First-principles data

the Σ5 (001) twist grain boundary in bcc Nb was studied in RPBE (remark: not checked against measurements), where its work of separation into two free surfaces equals 3.15 J/m^2. the Σ51 (117)[1-10] symmetric tilt grain boundary in diamond-cubic Si was studied in HSE06 (remark: not checked against measurements; may depend on the cell's size), where its work of separation into two free surfaces equals 2.37 J/m^2. Within PBEsol, Sigma-3 (11 11 -7)/(-1 -1 17)[1-10] asymmetric tilt grain boundary in face-centered cubic Al (remark: not checked against measurements; a lower structure may exist) is found to have a work of separation into two free surfaces of 1.85 J/m^2. Within RPBE, the (10-13)[1-210] symmetric tilt grain boundary in AlB2-type TiB2 (remark: not checked against measurements) is found to have a work of separation into two free surfaces of 4.68 J/m^2. the (-221) twin plane in monoclinic HfO2 was studied in HSE06 (remark: not checked against measurements; may depend on the cell's size), where its work of separation into two free surfaces equals 1.38 J/m^2. hcp Ti (20-23)[1-210] symmetric tilt grain boundary was studied in PBEsol (remark: not checked against measurements), where its work of separation into two free surfaces equals 3.70 J/m^2. the MnP-type NiSi(010)/7 O atoms per nm²/MnP-type NiSi(010) junction (listed from the bottom up, close-packed rows parallel) was studied in PBEsol (remark: the same calculation in r2SCAN missed its lab check; an idealized interface), where its lowest work of separation over all cuts equals 2.08 J/m^2. Within PBEsol, the Σ17 (530)[001] symmetric tilt grain boundary in fcc Ir (remark: not checked against measurements) is found to have a work of separation into two free surfaces of 4.92 J/m^2. the Σ5 (310)[001] symmetric tilt grain boundary in bcc W was studied in PBEsol (remark: not checked against measurements), where its work of separation into two free surfaces equals 5.93 J/m^2. hcp Ru (10-18)[1-210] symmetric tilt grain boundary was studied in r²SCAN (remark: not checked against measurements; the cut leaves faces that lie above the crystal's plain ones), where its work of separation into two free surfaces equals 4.91 J/m^2. the Σ51 (551)[1-10] symmetric tilt grain boundary in CsCl-type RuAl was studied in PBEsol (remark: not checked against measurements; the work of separation may be too high; may not be converged; may depend on the cell's size), where its work of separation into two free surfaces equals 3.88 J/m^2. Within PBEsol, the metal-to-metal interface of fcc Rh(111) with an interfacial B dose of 7.1 × 10¹⁴ at/cm² (listed from the bottom up, close-packed rows parallel, the two leads twinned) (remark: the same calculation in r2SCAN missed its lab check; an idealized interface) is found to have a lowest work of separation over all cuts of 4.49 J/m^2. the Σ3 (110) twist grain boundary in CsCl-type NiAl was studied in PBEsol (remark: not checked against measurements), where its work of separation into two free surfaces equals 3.11 J/m^2. Within PBEsol, the Σ43 (335)[1-10] symmetric tilt grain boundary in rock-salt MgO (remark: not checked against measurements) is found to have a work of separation into two free surfaces of 2.50 J/m^2. the Σ29 (423)[11-2] symmetric tilt grain boundary in bcc Mo was studied in r²SCAN (remark: not checked against measurements), where its work of separation into two free surfaces equals 4.52 J/m^2. the Σ29(423)[11-2] symmetric tilt GB in fcc Cu was studied in PBEsol (remark: not checked against measurements), where its work of separation into two free surfaces equals 2.74 J/m^2. Within PBEsol, the CsCl-type IrAl(110) / 7.9 C atoms per nm² / CsCl-type IrAl(110) junction (listed from the bottom up, close-packed rows parallel) (remark: the same calculation in r2SCAN missed its lab check; an idealized interface; the parted faces rebuild; a lower structure may exist) is found to have a lowest work of separation over all cuts of 3.21 J/m^2. the Σ21 (111) twist grain boundary in fluorite CoSi2 was studied in RPBE (remark: not checked against measurements; may include another fault beside the boundary; a lower structure may exist), where its work of separation into two free surfaces equals 1.76 J/m^2. hcp Zr (20-23)[1-210] symmetric tilt grain boundary was studied in r²SCAN (remark: not checked against measurements; r2SCAN puts another bulk phase lower; the work of separation may be too high; may depend on the cell's size), where its work of separation into two free surfaces equals 2.98 J/m^2. Within PBEsol, the Σ9 (221)[1-10] symmetric tilt grain boundary in fluorite NiSi2 (remark: not checked against measurements) is found to have a work of separation into two free surfaces of 1.84 J/m^2. the (323) twin grain boundary of β-Sn was studied in RPBE (remark: not checked against measurements; a lower structure may exist; may depend on the cell's size; the boundary is a wide layer), where its work of separation into two free surfaces equals 0.44 J/m^2. the (211) twin boundary in rutile SnO2 was studied in HSE06 (remark: not checked against measurements), where its work of separation into two free surfaces equals 2.31 J/m^2. Within PBEsol, the MoSi2(110)/F/MoSi2(110) contact (C11b leads, 11.3 F atoms/nm²) (listed from the bottom up, close-packed rows parallel) (remark: the same calculation in r2SCAN missed its lab check; an idealized interface; the parted faces rebuild) is found to have a lowest work of separation over all cuts of 0.28 J/m^2. Within PBEsol, the WSi2(110)/N/WSi2(110) contact (C11b leads, 7.1 N atoms/nm²) (listed from the bottom up, close-packed rows parallel) (remark: the same calculation in r2SCAN missed its lab check; an idealized interface; a lower structure may exist) is found to have a lowest work of separation over all cuts of 3.33 J/m^2. the [-111] symmetric tilt GB Σ13(431) of fcc-Ag was studied in RPBE (remark: not checked against measurements), where its work of separation into two free surfaces equals 0.92 J/m^2. the (01-12) twin boundary in corundum Al2O3 was studied in r²SCAN (remark: not checked against measurements), where its work of separation into two free surfaces equals 3.14 J/m^2. the (31-42) twin interface in WC with the WC-type structure was studied in RPBE (remark: not checked against measurements), where its work of separation into two free surfaces equals 3.88 J/m^2. Within PBEsol, the Σ51 (117)[1-10] symmetric tilt grain boundary in diamond-cubic C (remark: not checked against measurements; a lower structure may exist; may not be converged) is found to have a work of separation into two free surfaces of 7.36 J/m^2. the Σ5 (210)[001] symmetric tilt grain boundary in rock-salt TaC was studied in RPBE (remark: not checked against measurements), where its work of separation into two free surfaces equals 2.68 J/m^2. the (31-42) twin boundary in A3 Re was studied in RPBE (remark: not checked against measurements; may depend on the cell's size), where its work of separation into two free surfaces equals 4.70 J/m^2. the Σ51 (117)[1-10] symmetric tilt grain boundary in diamond-cubic Ge was studied in HSE06 (remark: not checked against measurements; may not be converged; may depend on the cell's size), where its work of separation into two free surfaces equals 1.74 J/m^2. the (10-11) twin boundary in MoP of WC structure type was studied in RPBE (remark: not checked against measurements), where its work of separation into two free surfaces equals 2.66 J/m^2.